Simulation summary

Calculations on an O atom (bonded to 2 Zn at 1.98 to 2.00 Å and 2 In at 2.19 Å; 2.7 Å from the defect's centre; 6.4 Å into the amorphous InGaZnO4 from the interface) at interstitial O (charge -2; 4.4 Å into the amorphous InGaZnO4 from the interface) in a stack of amorphous SiO₂ on an amorphous InGaZnO₄ substrate with PBEsol ΔSCF on HSE06 geometries (remark: atoms' shifts narrowly missed their lab check; one small model of the interface; atoms move off their sites; not converged with the cell's size) yield an O 1s core-level shift relative to the same atom in the defect-free structure of -0.46 eV and a ΔEB^initial(O 1s) vs. the same atom without the defect of -0.49 eV.
Calculations on the band of the rock of CH3 bonded to Si (the 2nd highest in wavenumber of 4 such; one mode per cell) at the reacting site after the step O-H* + SiMe3Cl → O-SiMe2Cl* + CH4 on (101) surface of α-cristobalite SiO₂ with 4.9 Q³ silanols/nm² (1.6 nm² cell) with DFT-PBEsol (remark: not checked against measurements; the product may have lower forms) yield an infrared intensity per cell for polarization perpendicular to the surface of 1.5 km/mol.
With DFT-HSE06, we obtain for S on Si's site in zinc-blende SiGe [F-43m] (an ordered alloy, charge +1, spin 1/2, about Td symmetry, nucleus: Si with 4 Ge at 2.39 to 2.41 Å, 2.39 Å from the atom with the most spin, mean of 12 alike) (remark: the isotropic part lacks core polarization) an isotropic hyperfine constant a(²⁹Si) of 4.00 MHz and an anisotropic ²⁹Si hyperfine constant b (A∥ = a + 2b) of 0.24 MHz.
With rev-vdW-DF2, we obtain for the surface step CH₂C(C)C(CH₃)CO* + O* → CHC(C)C(CH₃)CO* + OH* on the (101̄5) face of ruthenium (remark: the barrier may be far too high, as the path may not begin at the reactant's lowest pose) an abs(ν_imag) at the TS, rigid slab of 1389 cm-1.
Calculations on the P-4m2 phase of GaAlAs₂ with zinc substituted for 6.25% of its aluminum atoms (6.8×10²⁰ dopants per cm³) (ordered alloy, periodic array of neutral dopants, at the undoped r2SCAN lattice, no spin-orbit coupling) with HSE06 on r2SCAN geometries (remark: not checked against measurements) yield a change in VBM energy due to doping, with the host atom cores as reference of 0.122 eV, an unfolded spectral weight of the valence band maximum of 96 %, a Zn character of the VBM of 1.9 %, a shift of the conduction band minimum on doping, referenced to the host atomic cores of 0.041 eV, a spectral weight retained by the conduction band edge of 98 % and a Zn contribution to the conduction band minimum of 0.2 %.
With PBE0-D4//rev-vdW-DF2, we obtain for the sublimation In2(C5H9O2)2(C4H9)4(s) → In2(C5H9O2)2(C4H9)4(g) (C5H9O2 has SMILES [O-]CC1CCCO1, C4H9 has SMILES [CH2-]C(C)C) (molecular crystal, space group P-1, 1 formula unit per primitive cell, hypothetical packing copied from the Al analogue) (remark: the same calculation in rev-vdW-DF2 missed its lab check on differences between like compounds) an electronic sublimation energy (no vibrational corrections) of 143.9 kJ/mol, an enthalpy of sublimation at 298 K of 141.2 kJ/mol and a ΔE_disp (D4 part of the static sublimation energy) of 161.3 kJ/mol.
With DFT-PBEsol, we obtain for Si replacing Ta at a ⟨100⟩ dislocation of edge character in Ta [Im3̄m, cubic] (Burgers vector ⟨100⟩, line along ⟨011⟩, glide plane (011), one defect per 9.3 Å of line) a shortest interatomic distance to Si in the bulk crystal of 2.82 Å and a net charge on the silicon atom from Löwdin population analysis, in the bulk of -0.32 e.
Calculations on the Zr–Ca complex (Zr_Al–Ca_Al) in wurtzite AlN (in its lowest form at each charge) with DFT-r2SCAN (remark: not checked against measurements) yield an E(0/-) - E_VBM of 4.51 eV, a ∂(ε(0/-1) − E_VBM)/∂P of 9 meV/GPa and a pressure coefficient of EC − ε(0/-1) of 33 meV/GPa.
With HSE06 on r2SCAN+rVV10 geometries, we obtain for HfO₂:Ho (Pca2₁, 6.25% cation-site substitution, 1.56% of O sites vacant for charge balance) (stress-free, one quasi-random Hf30Ho2O63 cell, uniform polarization reversal through the tetragonal structure) (remark: not checked against measurements; the tetragonal structure is distorted) an energy barrier for polarization reversal of 61.7 meV per formula unit.
With r2SCAN+rVV10, we obtain for a gain peak (mostly the antisymmetric stretch of H bonded to B and Mo) in the infrared difference spectrum (after less before, reacting groups only, field normal to the surface, 20 cm-1 line width) of the step BH3 → BH2* + H* on bare Mo(110) (1.1 nm² cell) (remark: such values missed their lab check in r2SCAN+rVV10; the product may have lower forms) an ω_harm of 1077 cm-1.
With DFT-r2SCAN, we obtain for the Si–F complex (Si_Y–F_O) in C-type Y₂O₃ (charge +2, C1 symmetry, atom: the defect's F, with 3 Y and 2 O as neighbours) an ωE (stiffest axis, all other atoms clamped) of 414 cm-1, a ν̃_E (intermediate-stiffness axis, all other atoms fixed) of 294 cm-1 and a single-atom vibrational frequency in the softest direction with all other atoms frozen of 216 cm-1.
With optB88-vdW//rev-vdW-DF2, we obtain for the dissociation of adsorbed CH₃CHCHCH₂ into adsorbed CH₂CHCHCH₂ and H on Ir(100) (remark: not checked against measurements) a ΔE of reaction with adsorbates at infinite separation of -0.57 eV.
With HSE06 on r2SCAN geometries, we obtain for an In atom (bonded to 4 O; 3.73 Å from the defect) at interstitial H (charge -1; as H on metal; nearest metals In at 1.8 Å, In at 2.7 Å, Zn at 2.9 Å, In at 2.9 Å and Zn at 3.5 Å) in amorphous In-Zn oxide (In:Zn = 1:1) (remark: such values missed their lab check, which had only other elements; a learned potential made the glass; the structure isn't a minimum in HSE06; usually not the lowest form at this charge) a ¹¹⁵In quadrupole coupling C_Q (eQV_zz/h) of 330 MHz.
With DFT-HSE06, we obtain for N on O's site next to Zr on La's site in hexagonal La2O3 [P-3m1] (charge +1, spin 1/2, on the O site with 6 La at a mean 2.73 Å, about C1 symmetry, nucleus: O with 1 Zr at 2.13 Å and 3 La at 2.46 to 2.58 Å, 2.65 Å from the atom with the most spin) (remark: this charge is never the stable one) a ¹⁷O hyperfine coupling (Axx + Ayy + Azz)/3 of -20.7 MHz, an anisotropic part b of the ¹⁷O hyperfine interaction (A∥ = a_iso + 2b) of -12.2 MHz, an oxygen-17 quadrupole coupling constant (QCC) of -1.09 MHz, a η of 0.32, an integrated spin magnetization in the atom's Voronoi volume of 0.073 electrons and a s-projected spin magnetization within the atom's PAW sphere of 0.003 electrons.
Calculations on Mg,Mo-codoped polar orthorhombic HfO₂ (Pca2₁) with 3.12% Mg and 3.12% Mo on the cation sites (stress-free, one quasi-random Hf30MgMoO64 cell, single domain, axis 1 the long one and 3 along the polarization as counted from fluorite) with DFT-HSE06 (remark: not checked against measurements) yield an elastic stiffness coefficient c11 (Voigt notation) of 308 GPa, an elastic stiffness coefficient c22 (Voigt notation) of 397 GPa, an elastic stiffness coefficient c33 (Voigt notation) of 394 GPa, an elastic stiffness coefficient c23 (Voigt notation) of 121 GPa, an elastic stiffness coefficient c13 (Voigt notation) of 79 GPa and an elastic stiffness coefficient c12 (Voigt notation) of 113 GPa.
Calculations on Na on Ca's site next to Na on Ca's site in CaF2 [Fm-3m] (in its lowest form at each charge) with DFT-r2SCAN (remark: the spin is unsure; the supercell may bias an open shell's anisotropy; not checked against measurements) yield a minimum dE_f/dε over defect orientations for biaxial tensile strain in the (001) plane, q = +1, EF at the VBM of -189 meV/%, a (dE_f/dε_∥)_max over orientations, (001) biaxial strain, tension positive, q = +1, EF = E_VBM of 36 meV/%, a dE_f/dε for uniaxial stress ∥ [110] (ε > 0 in tension, q = +1, EF = E_VBM, min. over orientations) of -64 meV/% and a max. dE_f/dε over orientations (uniaxial stress ∥ [110], tensile ε > 0, q = +1, EF = E_VBM) of 10 meV/%.